Simulation summary

Task: estimate the PBEsol+DMFT result for neutral Sn on the Fe site in MgFeSn2O6 (#146) (supercell size: 40 atoms).
Answer: maximum PM-phase persistent d-shell moment 3.868 μ_B and largest instantaneous d-shell magnetic moment 3.886 μ_B

Q: What does PBEsol+DMFT give for Ta3VN4 (11-20) (#187) (thickness t = 7.2 Å)?
A: The maximum PM-phase persistent d-shell moment is 0.896 μ_B, the largest instantaneous d-shell magnetic moment is 1.909 μ_B and the effective mass enhancement is 1.392.

Task: estimate the PBEsol+DMFT result for a Fe dopant on a Ga site in α-gallium sesquioxide (#167) (1/16 substitution).
Answer: maximum PM-phase persistent d-shell moment 4.718 μ_B and largest instantaneous d-shell magnetic moment 4.744 μ_B

Q: What does PBEsol+DMFT give for a neutral native Ca interstitial in Ca5CoO6 (#12) (supercell size: 36 atoms)?
A: The maximum PM-phase persistent d-shell moment is 2.917 μ_B and the largest instantaneous d-shell magnetic moment is 2.934 μ_B.

Task: estimate the PBEsol+DMFT result for a Br dopant on a C site in 211 MAX phase Nb2AlC (1/8 substitution).
Answer: maximum PM-phase persistent d-shell moment 0.088 μ_B and largest instantaneous d-shell magnetic moment 1.723 μ_B

Q: What does PBEsol+DMFT give for neutral Al on the Hf site in HfNi4Al3 (#123) (supercell size: 32 atoms)?
A: The maximum PM-phase persistent d-shell moment is 0.051 μ_B and the largest instantaneous d-shell magnetic moment is 0.985 μ_B.

Q: What does PBEsol+DMFT give for Fe5Co (#164)?
A: The maximum PM-phase persistent d-shell moment is 0.486 μ_B and the largest instantaneous d-shell magnetic moment is 1.894 μ_B.

Task: estimate the PBEsol+DMFT result for Co2Ni7 (#162).
Answer: maximum PM-phase persistent d-shell moment 1.138 μ_B, largest instantaneous d-shell magnetic moment 1.713 μ_B and effective mass enhancement 2.456

Task: estimate the PBEsol+DMFT result for a 2D sheet of Ni2Al2Se5 (#164) (2-layer slab) (remark: not the ground state).
Answer: maximum PM-phase persistent d-shell moment 0.299 μ_B, largest instantaneous d-shell magnetic moment 1.085 μ_B and effective mass enhancement 1.614

Task: estimate the PBEsol+DMFT result for the (010) surface of Ti5TaCo6 (Cmmm) (6.3 Å film).
Answer: maximum PM-phase persistent d-shell moment 0.354 μ_B, largest instantaneous d-shell magnetic moment 1.654 μ_B and effective mass enhancement 1.402

Q: What does PBEsol+DMFT give for a Mg dopant on a Fe site in Heusler FeCo2Ge (#225) (1/8 substitution)?
A: The maximum PM-phase persistent d-shell moment is 2.601 μ_B and the largest instantaneous d-shell magnetic moment is 2.783 μ_B.

Q: What does PBEsol+DMFT give for W2VSnS8 (Imm2)?
A: The maximum PM-phase persistent d-shell moment is 0.952 μ_B, the largest instantaneous d-shell magnetic moment is 1.939 μ_B and the effective mass enhancement is 2.061.